DFT results

reaction Ti(N(CH3)2)2Cl2* → Ti(N(CH3)2)2Cl* + Cl* on Al-terminated γ-TiAl(110) precovered with 6.6 H per nm², supercell area of 1.37 nm² / harmonic transition-state theory on r2SCAN+rVV10//rev-vdW-DF2 (remark: the same calculation in rev-vdW-DF2 missed its lab check on clean surfaces' barriers; the energy of spin polarization is rev-vdW-DF2's; counts from the reactant's rearranged layer; the slab's lower magnetic state isn't used; may be too fast, as any rise to the separated fragments isn't counted) / log₁₀ of the reaction probability per gas-surface collision at 300 °C, without blocking by the layer: 0.0
*Co(CO)₃(NO) decomposition to *Co(CO)₃ + *NO over the Si-terminated (111) facet of CoSi₂ already covered by 8.1 H adatoms per nm², supercell area of 1.12 nm² / harmonic transition-state theory on rev-vdW-DF2 (remark: this method missed its lab check on clean surfaces' barriers; counts from the reactant's rearranged layer; the top may be too high, as its layer is in a higher form than the reactant's; any barrier to entering the layer is left out; DFT didn't follow the whole path; may be too fast, as any rise to the separated fragments isn't counted) / log₁₀ of the reaction probability per gas-surface collision at 300 °C, without blocking by the layer: -4.9
reaction Ti(CH3)2Cp2* → Ti(CH2)(CH3)Cp2* + H* on Si-terminated C54-TiSi2(111) precovered with 2.8 (Cp) per nm², supercell area of 1.82 nm² / harmonic transition-state theory on rev-vdW-DF2 (remark: this method missed its lab check on clean surfaces' barriers; the layer rearranges into a higher form than its reference, and a lower one may exist; any barrier to entering the layer is left out; may be too fast, as any rise to the separated fragments isn't counted) / log₁₀ of the reaction probability per gas-surface collision at 300 °C, without blocking by the layer: -8.1
HCHO* → CH₂* + O* on Cp-precovered Ir(111) (1.9 Cp/nm²), supercell area of 1.61 nm² / harmonic transition-state theory on RPBE//rev-vdW-DF2 (remark: the layer has a lower arrangement that the search missed; any barrier to entering the layer is left out) / log₁₀ of the reaction probability per gas-surface collision at 300 °C, without blocking by the layer: -12.0
the reaction MoOCl4* → MoCl4* + O* on Si-terminated Mo3Si(110) precovered with 14.8 H per nm², 1.35 nm² cell / harmonic transition-state theory on r2SCAN+rVV10//rev-vdW-DF2 (remark: the same calculation in rev-vdW-DF2 missed its lab check on clean surfaces' barriers; the saddle has no imaginary mode on a rigid slab; the layer rearranges into a higher form than its reference, and a lower one may exist; any barrier to entering the layer is left out; the saddle is mainly another motion than the bond's breaking; may be too fast, as any rise to the separated fragments isn't counted) / log₁₀ of the reaction probability per gas-surface collision at 300 °C, without blocking by the layer: 0.0
reaction AlH3(N(CH3)3)* → AlH3* + N(CH3)3* on Al-terminated RuAl(100) precovered with 13.0 F per nm², supercell area of 1.07 nm² / harmonic transition-state theory on optB88-vdW//rev-vdW-DF2 (remark: the same calculation in rev-vdW-DF2 missed its lab check on clean surfaces' barriers; the surface itself rearranges; the layer rearranges into a higher form than its reference, and a lower one may exist; only an estimate, as no saddle converged; may be too fast, as any rise to the separated fragments isn't counted) / log₁₀ of the reaction probability per gas-surface collision at 300 °C, without blocking by the layer: -0.4
the reaction MoO2I2* → MoOI2* + O* on Mo(110) precovered with 10.7 CO per nm², 1.12 nm² cell / harmonic transition-state theory on RPBE//rev-vdW-DF2 (remark: the saddle has no imaginary mode on a rigid slab; may be too fast, as any rise to the separated fragments isn't counted) / log₁₀ of the reaction probability per gas-surface collision at 300 °C, without blocking by the layer: -32.2
MoO₂Br₂* → MoOBr₂* + O* on I-precovered, Si-terminated tetragonal MoSi₂(112) (5.6 I/nm²), supercell area of 1.24 nm² / harmonic transition-state theory on rev-vdW-DF2 (remark: this method missed its lab check on clean surfaces' barriers; the barrier may be too high, as the path starts above the reactants' lowest state; the surface itself rearranges; the layer rearranges into a higher form than its reference, and a lower one may exist; the search may have missed a lower arrangement of the layer; may be too fast, as any rise to the separated fragments isn't counted) / log₁₀ of the reaction probability per gas-surface collision at 300 °C, without blocking by the layer: 0.0
the reaction Rh(acac)(CO)2* → Rh(CH3C(O)CHC(CH2)O)(CO)2* + H* on Rh(211) precovered with 7.3 CO per nm², 1.78 nm² cell, acac: acetylacetonate / harmonic transition-state theory on RPBE//rev-vdW-DF2 (remark: the barrier may be too high, as the path starts above the reactants' lowest state; may be too fast, as any rise to the separated fragments isn't counted) / log₁₀ of the reaction probability per gas-surface collision at 300 °C, without blocking by the layer: -27.7
the reaction PtCl2(CO)2* → PtCl2(CO)* + CO* on Si-terminated PtSi(011) (axes b < a < c) precovered with 5.7 I per nm², 1.58 nm² cell / harmonic transition-state theory on RPBE//rev-vdW-DF2 (remark: the surface itself rearranges; the layer rearranges into a higher form than its reference, and a lower one may exist; getting through the layer probably has a higher barrier; only an estimate, as no saddle converged; may be too fast, as any rise to the separated fragments isn't counted) / log₁₀ of the reaction probability per gas-surface collision at 300 °C, without blocking by the layer: -30.0
decomposition of surface-bound SiH(CH₃)₃ to surface-bound Si(CH₃)₃ and H on Ru(0001) with 11.8 coadsorbed F atoms per nm², supercell area of 1.02 nm² / harmonic transition-state theory on rev-vdW-DF2 (remark: this method missed its lab check on clean surfaces' barriers; the barrier may be too high, as the path starts above the reactants' lowest state; any barrier to entering the layer is left out; may be too fast, as any rise to the separated fragments isn't counted) / log₁₀ of the reaction probability per gas-surface collision at 300 °C, without blocking by the layer: -6.3
NbF₅* → NbF₄* + F* on Si-terminated NbSi₂(10-12) with 13.7 Si/nm² preadsorbed, supercell area of 1.53 nm² / harmonic transition-state theory on RPBE//rev-vdW-DF2 (remark: the layer has a lower arrangement that the search missed; may be too fast, as any rise to the separated fragments isn't counted) / log10 of the reactive sticking coefficient at 300 °C: -2.3
reaction SiH3N(CH3)2* → N(CH3)2* + SiH3* on Si-terminated IrSi(011) (axes b < a < c) precovered with 19.1 Ir per nm², supercell area of 1.57 nm² / harmonic transition-state theory on rev-vdW-DF2 (remark: this method missed its lab check on clean surfaces' barriers; only an estimate, as no saddle converged; may be too fast, as any rise to the separated fragments isn't counted; a reactant or product has no intact minimum; further bonds break past the saddle) / log10 of the reactive sticking coefficient at 300 °C: 0.0
SiHCl₃(ad) → SiHCl₂(ad) + Cl(ad) on Co/Si-terminated CoSi(100) precovered with 20.5 × 10¹⁴ Co atoms/cm², supercell area of 1.17 nm² / harmonic transition-state theory on r2SCAN+rVV10//rev-vdW-DF2 (remark: the same calculation in rev-vdW-DF2 missed its lab check on clean surfaces' barriers; the energy of spin polarization is rev-vdW-DF2's; the slab's lower magnetic state isn't used; further bonds break past the saddle) / log10 of the reactive sticking coefficient at 300 °C: 0.0
reaction SiH3N(CH3)2* → N(CH3)2* + SiH3* on Ni-terminated δ-Ni2Si(100) (axes b < a < c) precovered with 3.8 N(CH3)2 per nm², supercell area of 1.05 nm² / harmonic transition-state theory on RPBE//rev-vdW-DF2 (remark: the barrier may be too high, as the path starts above the reactants' lowest state; the layer rearranges into a higher form than its reference, and a lower one may exist; may be too fast, as any rise to the separated fragments isn't counted) / log₁₀ of the reaction probability per gas-surface collision at 300 °C, without blocking by the layer: -30.9
the reaction AlI3* → AlI2* + I* on Al/Rh-terminated RhAl(110) precovered with 5.9 Cl per nm², 1.01 nm² cell / harmonic transition-state theory on RPBE//rev-vdW-DF2 (remark: the saddle has no imaginary mode on a rigid slab; may be too fast, as any rise to the separated fragments isn't counted) / log₁₀ of the reaction probability per gas-surface collision at 300 °C, without blocking by the layer: -9.2